Computed values

hexagonal TaPd3 (space group P63/mmc, no. 194), (0001) facet, 11.5 Å thick film | r2SCAN | work function φ: 4.8 eV
Y2RhSn (space group P21/m), (100) surface, 11.6 Å film | HSE06 | work function φ: 3.8 eV
YCoAl2, (001) slab, thickness ~14 Å, Si replacing the outermost Al atoms | r2SCAN | work function φ: 4.4 eV
tetragonal HfAuN (space group I4/mmm, no. 139), (100) facet, 5.8 Å thick film | PBEsol (remark: doubtful) | work function φ: 4.0 eV
IrRh2In4 (space group R-3m), (10-11) surface, 3.8 Å film | r²SCAN+SOC | work function φ: 3.8 eV
monoclinic Ba8Pt3Pd2 (space group C2/m, no. 12), (110) facet, 7.6 Å thick film | r2SCAN (remark: doubtful: the differences between the cells may be largely numerical noise or rounding) | work function φ: 2.2 eV
orthorhombic Co4Pt3Ni (space group Immm, no. 71), (010) facet, 7.5 Å thick film | PBEsol | work function φ: 5.2 eV
tetragonal Zr2Co2Sn (space group P4/mbm, no. 127), (100) facet, 7.1 Å thick film | r2SCAN | work function φ: 3.5 eV
trigonal Ti2Rh3Cu (space group P-3m1, no. 164), (10-10) facet, 3.7 Å thick film | HSE06 | work function φ: 4.1 eV
monoclinic MnGeS4 (space group C2/m, no. 12), 2D sheet, 1 monolayer | LDA | work function φ: 6.4 eV
monoclinic Co2Ge3 (space group C2/c, no. 15), (010) facet, 7.4 Å thick film | PBEsol | work function φ: 4.5 eV
monoclinic Sc2AgGa2 (space group C2/m, no. 12), (010) facet, 6.3 Å thick film | r²SCAN+SOC | work function φ: 4.1 eV
orthorhombic TaRuSi (space group Pnma, no. 62), (010) facet, 7.7 Å thick film | BEEF-vdW | work function φ: 4.9 eV
hexagonal LaNiIn (space group P-62m, no. 189), (10-10) facet, 12.8 Å thick film | PBEsol | work function φ: 2.8 eV
MnCuGa (space group P-62m), (10-10) surface, 14.1 Å film | vdW-DF-cx | work function φ: 4.3 eV
tetragonal Hf3Fe2Cu (space group P4/mmm, no. 123), (110) facet, 6.6 Å thick film | r²SCAN+rVV10 | work function φ: 4.3 eV